nickel interstitial in amorphous GeS2, charge state -1, E_F at midgap, averaged over the lowest-energy site of each cell / r2SCAN+rVV10 on r2SCAN geometries (remark: not checked against measurements; a learned potential made the glass; the guest binds to a flaw of the glass in some cells; the glass settled further in some cells) / solution energy with respect to elemental bulk Ni: 0.07 eV / solution energy relative to a free Ni atom: -4.78 eV
cassiterite (tin(IV) oxide), Co substituting for Sn, charge 0, spin 1/2, about D2h symmetry, nucleus: O with 1 Co at 1.93 Å and 2 Sn at 2.08 to 2.09 Å, 1.93 Å from the atom with the most spin, mean of 4 alike / HSE06 / isotropic part of the ¹⁷O hyperfine tensor: 0.25 MHz / anisotropic ¹⁷O hyperfine coupling constant b (A∥ = a + 2b): 8.74 MHz / ¹⁷O C_Q: 8.20 MHz / quadrupolar asymmetry parameter η_Q: 0.59 / ∫(ρ↑ − ρ↓) dV over the atom's Voronoi cell: -0.036 electrons / p-orbital spin population in the atom's PAW sphere: -0.032 electrons
zinc-blende gallium(III) antimonide, Na substituting for Ga, q = -2, Na displaced from the lattice site on relaxation, similar to a vacancy–interstitial complex / PBEsol (partly with r2SCAN force constants) + T-matrix (remark: not checked against measurements; the defect's scattering is probably a little low; a charged defect's resonance can depend on the cell's size; from a small supercell, whose images affect the defect strongly; the host's gap nearly or wholly closes in this functional) / lowest phonon resonance frequency (sharp or broad resonance) in the scattering phase shifts: 1.2 THz
monoclinic zirconium(IV) oxide in P21/c, Pt substituting for Zr, N↑ − N↓ equivalent to 1 μB at q = -3 and 0 μB at q = -4, higher-lying local minimum at q = -3 / r2SCAN (remark: it has rearranged away from the named sites; one charge is never the lowest (negative U); such energies were too low in their lab check) / optical ionization energy (vertical) for electron detrapping from charge -4: 2.48 eV